According to r²SCAN, an O atom (bonded to 2 In, 1 Ga and 1 Zn; 3.50 Å from the defect) at interstitial H (charge +1; as a hydroxyl; nearest metals Zn at 2.5 Å, Ga at 2.7 Å, In at 2.8 Å, Zn at 2.9 Å and Zn at 3.0 Å) in amorphous InGaZnO4 of low density (5.53 g/cm³) (remark: not checked against measurements; a learned potential made the glass; without the cell's charged background, about 0.2 eV higher per unit of positive charge; with the core hole its sign may differ) has an initial-state O 1s core-level shift (CLS) from the mean O binding energy in the defect-free film of 0.36 eV and an O 1s BE shift (initial state only, same atom, defective minus pristine) of 0.45 eV.